According to r²SCAN, Na$_4$CsCl$_5$ in Immm, No. 71 has a cell volume per atom of 26.9 Å³ per atom. According to r²SCAN, MoTiAs$_2$ in Pmc2$_1$, No. 26 (+1% [001] uniaxial strain) has a cell volume per atom of 16.8 Å³ per atom.